Ta<sub>2</sub>VN<sub>3</sub> (space group Cm) was studied in PET-OMAD-S (machine-learned potential), where its formation energy equals -1.35 eV/atom. Within LAK, Rh<sub>2</sub>PdAl<sub>3</sub> (space group P4/mmm) is found to have a formation energy of -0.99 eV/atom. Ti<sub>2</sub>SnS<sub>2</sub>Se<sub>4</sub> (space group P3m1) was studied in rev-vdW-DF2, where its formation energy equals -0.94 eV/atom. Within vdW-DF-C09, Mg<sub>4</sub>La<sub>2</sub>AlInO<sub>2</sub> (space group I4/mmm) is found to have a formation energy of -1.18 eV/atom. Pb<sub>3</sub>SiGe<sub>4</sub> (space group Amm2) was studied in DFT (r2SCAN), where its formation energy equals 0.26 eV/atom. Sc<sub>3</sub>Zr (space group Pmm2) was studied in DFT (r2SCAN), where its formation energy equals 0.00 eV/atom. Rb<sub>2</sub>PoI<sub>6</sub> (space group I4/m) was studied in DFT (LDA), where its formation energy equals -1.20 eV/atom. Zr<sub>4</sub>GaSnC<sub>2</sub> (space group P-6m2) was studied in DFT (r2SCAN), where its formation energy equals -0.90 eV/atom. NiRhCu<sub>8</sub> (space group P2/m) was studied in DFT (LDA) (remark: doubtful: it includes the strain energy of another functional's geometry), where its formation energy equals 0.02 eV/atom. SrHfSb (space group I4/mmm) was studied in SG4, where its formation energy equals -0.61 eV/atom. Ag<sub>2</sub>AsS<sub>3</sub> (space group Imm2) was studied in PET-OMat-S (machine-learned potential), where its formation energy equals -0.10 eV/atom. β-TaNO (space group P2<sub>1</sub>/c) was studied in DFT-PBEsol, where its formation energy equals -2.07 eV/atom. Within MACE-MPA-0 (machine-learned potential), Ca<sub>2</sub>HgSi (space group Fm-3m) is found to have a formation energy of -0.48 eV/atom. Within OFR2, Ta<sub>2</sub>TiN<sub>3</sub> (space group Amm2) (remark: doubtful: it includes the strain energy of another functional's geometry) is found to have a formation energy of -1.45 eV/atom. Within AM05, ordered Sr<sub>0.8</sub>Ca<sub>0.2</sub>Te (space group I4/mmm) (remark: doubtful: it includes the strain energy of another functional's geometry) is found to have a formation energy of -1.67 eV/atom. Within AM05, Mg2YPd2 (space group I4/mmm) is found to have a formation energy of -0.56 eV/atom. Within DFT (r2SCAN), Ag<sub>3</sub>AlGa<sub>2</sub>O<sub>6</sub> (space group C2/m) is found to have a formation energy of -1.71 eV/atom. ScZnIn<sub>2</sub> (space group P4/mmm) was studied in RPA@r2SCAN, where its formation energy equals -0.34 eV/atom. Mo<sub>3</sub>Cr (space group Immm) was studied in RPA@r2SCAN, where its formation energy equals 0.07 eV/atom. Within DFT-PBEsol, In3GaN2Sb2 (space group Cm) is found to have a formation energy of 0.13 eV/atom. Within PET-MAD-S 1.6+D3(BJ) (machine-learned potential), In<sub>3</sub>GaN<sub>2</sub>As<sub>2</sub> (space group Cm) is found to have a formation energy of -0.18 eV/atom. Within MS-B86bl, VCr2 (space group C2/m) (remark: doubtful: it includes the strain energy of another functional's geometry) is found to have a formation energy of 0.02 eV/atom. H<sub>2</sub>P<sub>2</sub>ZrO<sub>6</sub> (space group P-3m1) was studied in OFR2 (remark: doubtful: it includes the strain energy of another functional's geometry), where its formation energy equals -2.12 eV/atom. Within DFT (LDA), TiZn<sub>5</sub> (space group Cmmm) (remark: doubtful: it includes the strain energy of another functional's geometry) is found to have a formation energy of -0.13 eV/atom. Ba<sub>2</sub>GaTaO<sub>6</sub> (space group Fm-3m) was studied in DFT-PBEsol, where its formation energy equals -2.88 eV/atom. Within r2SCAN+SOC, BaAu<sub>3</sub>In (space group I4mm) is found to have a formation energy of -0.58 eV/atom. Within DFT (LDA), BeCuSn<sub>2</sub>As<sub>4</sub> (space group I-42m) (remark: doubtful: it includes the strain energy of another functional's geometry) is found to have a formation energy of -0.03 eV/atom. KSr<sub>2</sub>NSe (space group P4/mmm) was studied in DFT-PBEsol, where its formation energy equals -0.84 eV/atom. Within TM, AgCu4Sn (space group F-43m) is found to have a formation energy of -0.03 eV/atom. Within hybrid DFT (HSE06), Ta2Pd (space group I4/mcm) (remark: doubtful: it includes the strain energy of another functional's geometry) is found to have a formation energy of -0.17 eV/atom. Within DFT-PBEsol, L12 PtPd<sub>3</sub> is found to have a formation energy of -0.02 eV/atom. Within DFT-PBEsol, Ga<sub>4</sub>Al<sub>2</sub>Sb<sub>3</sub>As<sub>3</sub> (space group P-4m2) is found to have a formation energy of -0.20 eV/atom.